First-principles data

Task: estimate the PBE result for Nb2AsP in Imm2.
Answer: maximum first-shell bond length around arsenic 2.632 Å

Q: What does PBEsol give for Ga4As3Bi in Pmm2?
A: The maximum first-shell bond length around arsenic is 2.489 Å.

Task: estimate the PBEsol result for orthorhombic Al4PAs3 in No. 25 ((001) plane strained biaxially by +2%).
Answer: maximum first-shell bond length around arsenic 2.483 Å and perpendicular strain ε_⊥ along the (001) normal -2.102 %

Q: What does PBE give for orthorhombic RhCoAs in No. 62 (+1.2% axial strain in the [010] direction)?
A: The maximum first-shell bond length around arsenic is 2.678 Å and the strain averaged over the two transverse directions is -0.424 %.

Q: What does PBE give for Zn2As2O7 in C2/m (-2.4% biaxial strain in the (010) plane)?
A: The maximum first-shell bond length around arsenic is 1.739 Å and the perpendicular strain ε_⊥ along the (010) normal is 2.927 %.

Q: What does PBEsol give for monoclinic Al3PAsSb in No. 8 ((001) plane strained biaxially by +3%)?
A: The maximum first-shell bond length around arsenic is 2.518 Å and the perpendicular strain ε_⊥ along the (001) normal is -2.521 %.

Q: What does PBE give for Ga2AsSb in Pmc21 (-2% uniaxial strain along [100])?
A: The maximum first-shell bond length around arsenic is 2.511 Å and the strain averaged over the two transverse directions is 0.420 %.

Q: What does PBEsol give for orthorhombic Sc2ZrAs2S2 in No. 47?
A: The maximum first-shell bond length around arsenic is 2.651 Å.

Task: estimate the PBEsol result for InAlPAs in Pmm2 (+1.5% biaxial strain in the (001) plane).
Answer: maximum first-shell bond length around arsenic 2.610 Å and perpendicular strain ε_⊥ along the (001) normal -1.683 %

Q: What does PBE give for orthorhombic Ga4P3As in No. 38?
A: The maximum first-shell bond length around arsenic is 2.455 Å.

Task: estimate the PBEsol result for monoclinic OsFeSb3As in No. 6 (+3% axial strain in the [010] direction).
Answer: maximum first-shell bond length around arsenic 2.778 Å and strain averaged over the two transverse directions -0.561 %

Q: What does PBE give for monoclinic Nb6AsP5 in No. 8 (-1% axial strain in the [001] direction)?
A: The maximum first-shell bond length around arsenic is 2.609 Å and the strain averaged over the two transverse directions is 0.336 %.